DFT results

crystal	functional	remark	rate per path of hopping on the terrace (25 °C) [s⁻¹]	rate per path of hopping on the terrace (100 °C) [s⁻¹]	rate per path of hopping on the terrace (250 °C) [s⁻¹]	rate per path of hopping on the terrace (400 °C) [s⁻¹]
isolated Rh adatom at the B-type step (triangular microfacet) on Pt(111)	transition-state theory on r2SCAN+rVV10 with PBEsol's prefactor	this method missed its lab check on barriers; functionals disagree on its spin; the slab's magnetism may be an artefact	1.1e+09	5.3e+09	3.1e+10	8.3e+10
a single Mo adatom at an A step (with a square microfacet) of Re(0001)	transition-state theory on RPBE with r2SCAN+rVV10's prefactor	the same calculation in r2SCAN+rVV10 missed its lab check on barriers	63000	2.2e+06	1.3e+08	1.2e+09
isolated Ni adatom at the B-type step (triangular microfacet) on Co(0001)	transition-state theory on r2SCAN+rVV10 with RPBE's prefactor	this method missed its lab check on barriers; only a scale, as the barrier is under 3 kT	8.1e+11	1e+12	1.3e+12	1.5e+12